{"formula": "reaction Mo(HN(CH3)2)(N(CH3)2)3(NH)* → Mo(N(CH3)2)3(NH)* + HN(CH3)2* on Mo/N-terminated β-Mo2N(001)", "xc": "r²SCAN+rVV10//rev-vdW-DF2", "remark": "the same calculation in rev-vdW-DF2 missed its lab check; the barrier may be too low, as DFT didn't follow the whole path; a much lower path may exist; the saddle is mainly another motion than the bond's breaking", "activation energy from the adsorbed reactant [eV]": 1.96}
{"formula": "amorphous InGaZnO4", "case": "O atom (bonded to 1 In and 2 Zn; 2.97 Å from the defect) at an O vacancy holding one H (charge -1; as H on metal; the missing O was bonded to 1 In, 1 Ga and 1 Zn; nearest metals In at 1.6 Å, Ga at 1.7 Å, Zn at 2.5 Å, Zn at 2.7 Å and Ga at 3.7 Å)", "xc": "DFT-r2SCAN", "remark": "not checked against measurements; a learned potential made the glass; metals trap two of the electrons, and in HSE06 such forms are almost never as stable as charge +1; without the cell's charged background, about 0.2 eV higher per unit of positive charge; with the core hole its sign may differ", "ΔEB(O 1s, initial state) with respect to the pristine-film O average [eV]": -0.35, "defect-induced initial-state shift in the O 1s binding energy of the same atom [eV]": -0.04}
{"formula": "SiO2 on Si(110)", "case": "Si vacancy (charge +1; spin moment 1 μB; 1.0 Å into the Si from the interface; nearest its centre are O at 1.6 Å, O at 1.7 Å and Si at 1.8 Å) in a stack", "xc": "PBEsol on HSE06 geometries", "remark": "atoms' shifts narrowly missed their lab check; one small model of the interface; atoms move off their sites", "defect-induced initial-state O 1s core-level shift for one atom 3.3 Å from the defect center [eV]": 0.36, "defect-induced initial-state Si 2p core-level shift for one atom 3.4 Å from the defect center [eV]": 0.60, "defect-induced initial-state O 1s core-level shift for one atom 3.6 Å from the defect center [eV]": 0.59, "defect-induced initial-state Si 2p core-level shift for one atom 3.6 Å from the defect center [eV]": 0.51, "defect-induced initial-state O 1s core-level shift for one atom 3.7 Å from the defect center [eV]": 0.59, "initial-state ΔBE(Si 2p) due to the defect (avg. of 2 atoms, 3.8 Å from defect center) [eV]": 0.23}
{"formula": "Ge(100)-p(2×2) + 6.3 F/nm², adsorbed on the bare buckled-dimer surface", "case": "removal of one surface atom as GeF4(g), cell area 1.28 nm²", "xc": "RPBE//r²SCAN+rVV10", "remark": "not checked against measurements; an upper bound", "removal energy of the most easily removed site found, with surface species providing any ligands [eV]": 2.51}
{"formula": "pristine ruthenium (0001) substrate", "case": "Cl atom (in C2H6ClSi; bonded to Si, and to Ru of the surface) of reacted SiMe2Cl2 (split into C2H6ClSi (on Ru) and Cl (on Ru)), θ = 0.99 nm⁻²", "xc": "PBEsol ΔSCF on r²SCAN+rVV10 geometries", "remark": "its lab check passed, but had no case like this; other products may be lower", "Cl 2p3/2 core-level binding energy relative to EF (calibrated against one experimental peak) [eV]": 198.98}
{"formula": "CH3NCH_ads on rhodium (111)", "xc": "RPBE//rev-vdW-DF2", "remark": "the same calculation in rev-vdW-DF2 missed its lab check", "ΔE_form with CH4, NH3 and H2 gases as the energy reference [eV]": 2.81}
{"formula": "N replacing O in the TiN(001) / a-HfO2 / TiN(001) stack", "case": "interface #1, 2.4 Å from the electrode's outermost atomic layer, first shell of 2 Hf and 1 Ti, 8.6×10¹³/cm²", "xc": "DFT-PBEsol", "remark": "one site in one model; includes another atom's leaving its site; includes a wider rearrangement of the stack; not checked against measurements", "E_f at the electrode's EF (N2 and O2 molecule references) [eV]": 1.71}
{"formula": "SiOCH model surface of methylated a-SiO2 (2.8 Si-CH3/nm², 1.4 OH/nm²)", "case": "reaction [C2H3O2]* + Hf(NMe2)4 → NMe2* + [C2H3O2]Hf(NMe2)3 (Hf(NMe2)4 = tetrakis(dimethylamido)hafnium) at a full inhibitor layer of acetic acid (bound by AcOH + OH* → C2H3O2* + H2O; 0.7 per nm²), supercell area of 1.45 nm²", "xc": "r²SCAN+rVV10", "remark": "an unconfirmed saddle; one patch of a glass that a learned potential made; the slab may have a lower form", "reacting Hf-O distance at the transition state [Å]": 2.74, "reacting N-Si distance at the transition state [Å]": 2.51, "reacting Hf-N distance at the transition state [Å]": 2.15, "reacting O-Si distance at the transition state [Å]": 1.73}
{"formula": "the reaction cyclo[CH2CH2CHCHCH]* → CpH* + H* on Al-terminated RuAl(100)", "xc": "harmonic transition-state theory on RPBE//rev-vdW-DF2", "log₁₀ of the forward rate constant kf (s⁻¹) at 200 °C": 0.6, "log₁₀ of the forward rate constant kf (s⁻¹) at 300 °C": 2.7, "log₁₀ of the forward rate constant kf (s⁻¹) at 400 °C": 4.3, "log₁₀(k_−1/s⁻¹), reverse step, per site with θ = 1 for each reacting adsorbate, T = 300 °C": 3.1}
{"formula": "W (tungsten)", "sg": "#229", "case": "freestanding nanowire (growth direction [100], diameter 1.27 nm), longitudinal transport at 300 K, 25 atoms per period", "xc": "RPBE on rescaled r²SCAN geometries", "remark": "not checked against measurements", "ballistic conductance Gb [G₀]": 18.3, "Sharvin conductance per unit cross section GSh/A [×10¹⁵ S/m²]": 1.11, "area-normalized ballistic conductance relative to bulk": 1.23, "ratio of electrical conductivity to that of the bulk for a common constant relaxation time": 0.899}
{"formula": "IrH(PF3)4 adsorbed on Ir(111) with an P precoverage of 5.0 nm⁻²", "case": "A = 1.61 nm²", "xc": "r²SCAN+rVV10//rev-vdW-DF2", "remark": "the same calculation in rev-vdW-DF2 missed its lab check on clean surfaces", "adsorption energy ΔE_ads (exothermic negative) [eV]": -0.78}
{"formula": "the reaction Al(C2H5)2(Cp)* → Al(C2H5)(Cp)* + C2H5* on Al/Sc-terminated Al3Sc(111)", "xc": "optB88-vdW//rev-vdW-DF2", "remark": "this method puts whole depositions too far uphill", "ΔrE for separately adsorbed species [eV]": -0.12}
{"formula": "gaseous Mo(OOSi(OSiH3)3)Cl4", "xc": "ωB97X-D3(BJ)", "net dipole moment [D]": 3.28}
{"formula": "otherwise H-covered Si(001)-2×1", "case": "band of the antisymmetric B-H stretch of BH2 bonded to Ge and Si (one mode per cell) at the reacting site after the step BH3(g) → BH2* + H* (at the two atoms of one dimer (bare Si and bare Ge)), 2.4 nm² cell", "xc": "DFT-PBEsol", "remark": "not checked against measurements; the product may have lower forms", "absolute IR intensity A per cell (E-field perpendicular to the surface) [km/mol]": 0.0}
{"formula": "beta-gallia", "case": "O self-interstitial paired with Si at the Ga position, defect charge 0, S = 1/2, Ga position (4 × O, d_avg = 1.84 Å), ~C1 point symmetry", "xc": "r²SCAN on HSE06 geometries", "remark": "this charge is never the stable one", "total spin population on the Ga atoms [electrons]": -0.01, "total spin population on the O atoms [electrons]": 1.03, "total spin population on the Si atoms [electrons]": -0.01}
{"formula": "pair of neutral P and Re atoms in vacuum", "case": "lowest state identified, atoms colliding head-on, vs. initial relative kinetic energy", "xc": "scalar-relativistic Hartree-Fock", "remark": "not checked against measurements; lacks spin-orbit coupling, which matters here", "distance of closest approach at 1 eV [Å]": 1.933, "distance of closest approach at 3 eV [Å]": 1.789, "distance of closest approach at 10 eV [Å]": 1.565, "distance of closest approach at 30 eV [Å]": 1.335, "distance of closest approach at 100 eV [Å]": 1.055, "distance of closest approach at 300 eV [Å]": 0.813}
{"formula": "amorphous oxide of In and Zn in the atomic ratio 2:1", "case": "Zn atom (neighbours O at 1.91, 1.92 and 2.02 Å; H at 1.74 Å; nearest metal In at 3.12 Å; 1.74 Å from the defect) at an O vacancy holding one H (charge -1; as H on metal; the missing O was bonded to 3 In and 1 Zn; nearest metals Zn at 1.8 Å, In at 1.8 Å, In at 2.2 Å, Zn at 2.9 Å and In at 3.2 Å)", "xc": "DFT-r2SCAN", "remark": "such values missed their lab check; a learned potential made the glass; it may ionize in a larger cell; metals trap two of the electrons, and in HSE06 such forms are almost never as stable as charge +1", "⁶⁷Zn quadrupolar coupling constant C_Q [MHz]": -19.9, "quadrupolar asymmetry": 0.70}
{"formula": "gas-phase dissociative ionization e⁻ + TaEtCl3 → TaCl3⁺ + C2H5 + 2 e⁻", "xc": "ωB97M-V//ωB97X-D3(BJ)", "remark": "not checked against measurements", "minimum energy thermochemically required for the reaction at 0 K [eV]": 10.34}
{"formula": "gas-phase dissociative ionization e⁻ + AsMe2(NHMe) → AsMe(NHMe)⁺ + CH3 + 2 e⁻", "xc": "r²SCAN-D4//ωB97X-D3(BJ)", "remark": "not checked against measurements", "minimum energy thermochemically required for the reaction at 0 K [eV]": 8.95}
{"formula": "the reaction cyclo[C(CH3)(SiI3)CHCHCHCH]* → (MeCp)* + SiI3* on Si-terminated PtSi(011) (axes b < a < c)", "xc": "rev-vdW-DF2", "remark": "this method missed its lab check", "activation energy from the adsorbed reactant [eV]": 1.07, "ETS − E(gas-phase reactant) [eV]": -0.82}
{"formula": "dissociative attachment process e + OsS3 → S + OsS2⁻ in the gas phase", "xc": "B2GP-PLYP-D3(BJ)//ωB97X-D3(BJ)", "remark": "not checked against measurements; includes a large, rough spin-orbit shift", "minimum energy thermochemically required for the reaction at 0 K [eV]": 2.53}
{"formula": "monoclinic HfO2", "sg": "P21/c", "case": "F on O's site next to interstitial N, charge +1, spin 1/2, on the O site with 3 Hf at a mean 2.08 Å, about C1 symmetry, nucleus: Hf with 7 O at 2.07 to 2.29 Å and 1 N at 2.27 Å, 2.27 Å from the atom with the most spin", "xc": "r²SCAN on HSE06 geometries", "remark": "this charge is never the stable one", "local spin population from Voronoi analysis [electrons]": -0.008}
{"formula": "the gas-phase reaction Si(nBu)(OMe)3 → SiH(OMe)3 + C4H8", "case": "C4H8: 1-butene", "xc": "transition-state theory on PBE0-D3(BJ)", "remark": "not checked against measurements", "log10 of the HPL rate constant k∞ in s⁻¹ at 200 °C": -22.5, "log10 of the HPL rate constant k∞ in s⁻¹ at 300 °C": -16.4, "log10 of the HPL rate constant k∞ in s⁻¹ at 400 °C": -12.0}
{"formula": "N_O in amorphous In-Ga-Zn-O (In:Ga:Zn = 5:1:3)", "case": "O site, original bond lengths 2.06 Å (Zn) and 2.09, 2.12, 2.46 Å (In), Fermi energy at the CBM, relative to ½N2 and ½O2", "xc": "DD-PBE0", "remark": "a learned potential made the glass; not checked against measurements, and a related check on crystals missed; one site in one model", "E_f (q = +1) [eV]": 5.63, "E_f (q = -1) [eV]": 3.92}